First-principles data

crystal	symmetry	theory	free-carrier plasma energy without interband screening [eV]	lowest bare plasma energy over all polarisations [eV]	lowest plasmon frequency [eV]	solar absorptance αs (opaque) [%]	luminous transmittance T_lum for a 10 nm thin film [%]	width of the hyperbolic frequency range [eV]
Ga₂MoTi₃C₂	No. 156	DFT (r2SCAN)	2.53	1.54	17.44	47	22	0.00